Calculated properties

compound, symmetry, functional, remark, net spin moment [μB per atom]
Mo4NbHf, No. 99, r²SCAN, -, 0.00
AlInTeO6, No. 149, HSE, -, 0.00
ScTlCs2Cl6, No. 225, r²SCAN, -, 0.00
ordered Ge0.75Si0.25O2, No. 65, HSE, -, 0.00
RbAu3Se2, P-3m1, r²SCAN, -, 0.00
potassium metasilicate, No. 63, r2SCAN+rVV10, -, 0.00
CeKIO6, No. 149, r2SCAN+rVV10, -, 0.00
OsTcNb2, No. 225, r²SCAN, -, 0.00
B27 hafnium monoboride, -, r2SCAN+rVV10, -, 0.00
InGaS2, I4/mcm, optB86b-vdW, -, 0.00
AcPrO2Te, No. 129, r²SCAN, 4f moments left out, 0.00
PtZnSn, F-43m, GGA-PBE, -, 0.00
cesium zirconium iodide, No. 164, r2SCAN+rVV10, -, 0.00
YOS, No. 164, r2SCAN+rVV10, -, 0.00
IrY2, No. 62, r²SCAN, -, 0.00
BaPtBi, P-6m2, r2SCAN+rVV10, -, 0.00
Zn2CdNi3, No. 123, r²SCAN, -, 0.00
sodium iridate, No. 12, r²SCAN, the magnetic order is undecided, 0.00
GaAuLi, No. 194, r²SCAN, -, 0.00
La6Si4I5, Amm2, r2SCAN+rVV10, -, 0.00
LiSrN, P63/mmc, r2SCAN+rVV10, -, 0.00
GaZn2AgTe4, No. 31, r2SCAN+rVV10, -, 0.00
HfTaAlC, P-6m2, r²SCAN, -, 0.00
Ga(NH3)H3, R3m, HSE06+D3, -, 0.00